First-principles data

Compound  Space group  Functional  Result
scheelite-type PbMoO₄  -  r²SCAN  single-axis rms displacement u_rms (Pb, 0 K) 0.038 angstrom; single-axis rms displacement u_rms (Mo, 0 K) 0.038 angstrom; single-axis rms displacement u_rms (O, 0 K) 0.066 angstrom
Ba₂SrGa₂As₄ (barium strontium gallium arsenide)  C2/m  r²SCAN+rVV10  single-axis rms displacement u_rms (Ba, 0 K) 0.042 angstrom; single-axis rms displacement u_rms (Sr, 0 K) 0.043 angstrom; single-axis rms displacement u_rms (Ga, 0 K) 0.045 angstrom; single-axis rms displacement u_rms (As, 0 K) 0.044 angstrom
Mg₂Ge₃O₈  C2/m  r²SCAN  single-axis rms displacement u_rms (Mg, 0 K) 0.050 angstrom; single-axis rms displacement u_rms (Ge, 0 K) 0.033 angstrom; single-axis rms displacement u_rms (O, 0 K) 0.050 angstrom
Y2Cu2O5  Pnma  r²SCAN  single-axis rms displacement u_rms (Y, 0 K) 0.035 angstrom; single-axis rms displacement u_rms (Cu, 0 K) 0.043 angstrom; single-axis rms displacement u_rms (O, 0 K) 0.055 angstrom
HfTi₃N₄ (hafnium titanium nitride)  Cmmm  r²SCAN  single-axis rms displacement u_rms (Hf, 0 K) 0.026 angstrom; single-axis rms displacement u_rms (Ti, 0 K) 0.040 angstrom; single-axis rms displacement u_rms (N, 0 K) 0.049 angstrom
orthorhombic PdSe₂  -  r²SCAN+rVV10  single-axis rms displacement u_rms (Pd, 0 K) 0.042 angstrom; single-axis rms displacement u_rms (Se, 0 K) 0.042 angstrom
2H-AgInO2  P63/mmc  r²SCAN  single-axis rms displacement u_rms (Ag, 0 K) 0.046 angstrom; single-axis rms displacement u_rms (In, 0 K) 0.034 angstrom; single-axis rms displacement u_rms (O, 0 K) 0.053 angstrom
HfBeSi  P63/mmc  r²SCAN  single-axis rms displacement u_rms (Hf, 0 K) 0.028 angstrom; single-axis rms displacement u_rms (Be, 0 K) 0.062 angstrom; single-axis rms displacement u_rms (Si, 0 K) 0.044 angstrom
Sc(IO₃)₃  R-3  r²SCAN+rVV10  single-axis rms displacement u_rms (Sc, 0 K) 0.044 angstrom; single-axis rms displacement u_rms (I, 0 K) 0.037 angstrom; single-axis rms displacement u_rms (O, 0 K) 0.064 angstrom
K2NiF4-type Ca₂SiO₄  -  r²SCAN  single-axis rms displacement u_rms (Ca, 0 K) 0.044 angstrom; single-axis rms displacement u_rms (Si, 0 K) 0.039 angstrom; single-axis rms displacement u_rms (O, 0 K) 0.053 angstrom
CsDyCdSe3  Cmcm  r²SCAN+rVV10  single-axis rms displacement u_rms (Cs, 0 K) 0.050 angstrom; single-axis rms displacement u_rms (Dy, 0 K) 0.037 angstrom; single-axis rms displacement u_rms (Cd, 0 K) 0.044 angstrom; single-axis rms displacement u_rms (Se, 0 K) 0.044 angstrom
LiBa₃SbO₆  R-3c  r²SCAN  single-axis rms displacement u_rms (Li, 0 K) 0.117 angstrom; single-axis rms displacement u_rms (Ba, 0 K) 0.036 angstrom; single-axis rms displacement u_rms (Sb, 0 K) 0.030 angstrom; single-axis rms displacement u_rms (O, 0 K) 0.064 angstrom
intermetallic CaNiAl₉  P6₃/mmc  r²SCAN  single-axis rms displacement u_rms (Ca, 0 K) 0.064 angstrom; single-axis rms displacement u_rms (Ni, 0 K) 0.042 angstrom; single-axis rms displacement u_rms (Al, 0 K) 0.055 angstrom
orthorhombic Sr₂Ge  -  r²SCAN  single-axis rms displacement u_rms (Sr, 0 K) 0.049 angstrom; single-axis rms displacement u_rms (Ge, 0 K) 0.049 angstrom
LiNbO3-type LiOsO3  R3c  r²SCAN  single-axis rms displacement u_rms (Li, 0 K) 0.086 angstrom; single-axis rms displacement u_rms (Os, 0 K) 0.024 angstrom; single-axis rms displacement u_rms (O, 0 K) 0.053 angstrom
delta-Al(OH)₃  -  r²SCAN  single-axis rms displacement u_rms (Al, 0 K) 0.043 angstrom; single-axis rms displacement u_rms (O, 0 K) 0.054 angstrom; single-axis rms displacement u_rms (H, 0 K) 0.124 angstrom
foordite (SnNb₂O₆)  -  r²SCAN  single-axis rms displacement u_rms (Sn, 0 K) 0.040 angstrom; single-axis rms displacement u_rms (Nb, 0 K) 0.032 angstrom; single-axis rms displacement u_rms (O, 0 K) 0.058 angstrom
ZrMn6Sn6  P6/mmm  r²SCAN  single-axis rms displacement u_rms (Zr, 0 K) 0.041 angstrom; single-axis rms displacement u_rms (Mn, 0 K) 0.046 angstrom; single-axis rms displacement u_rms (Sn, 0 K) 0.038 angstrom
CsCl-type ZrCo  -  r²SCAN  single-axis rms displacement u_rms (Zr, 0 K) 0.036 angstrom; single-axis rms displacement u_rms (Co, 0 K) 0.043 angstrom
MnSiO₃ clinopyroxene  -  r²SCAN+U  single-axis rms displacement u_rms (Mn, 0 K) 0.046 angstrom; single-axis rms displacement u_rms (Si, 0 K) 0.041 angstrom; single-axis rms displacement u_rms (O, 0 K) 0.057 angstrom
SrCaCoF₇ (strontium calcium cobalt fluoride)  Pnma  r²SCAN+U  single-axis rms displacement u_rms (Sr, 0 K) 0.043 angstrom; single-axis rms displacement u_rms (Ca, 0 K) 0.048 angstrom; single-axis rms displacement u_rms (Co, 0 K) 0.040 angstrom; single-axis rms displacement u_rms (F, 0 K) 0.069 angstrom
SrGaPO  P6₃mc  r²SCAN  single-axis rms displacement u_rms (Sr, 0 K) 0.042 angstrom; single-axis rms displacement u_rms (Ga, 0 K) 0.041 angstrom; single-axis rms displacement u_rms (P, 0 K) 0.049 angstrom; single-axis rms displacement u_rms (O, 0 K) 0.058 angstrom
cristobalite-type BAsO₄  -  r²SCAN  single-axis rms displacement u_rms (B, 0 K) 0.051 angstrom; single-axis rms displacement u_rms (As, 0 K) 0.034 angstrom; single-axis rms displacement u_rms (O, 0 K) 0.055 angstrom
Sc₃AlO₆ (scandium aluminum oxide)  R-3  r²SCAN  single-axis rms displacement u_rms (Sc, 0 K) 0.039 angstrom; single-axis rms displacement u_rms (Al, 0 K) 0.043 angstrom; single-axis rms displacement u_rms (O, 0 K) 0.052 angstrom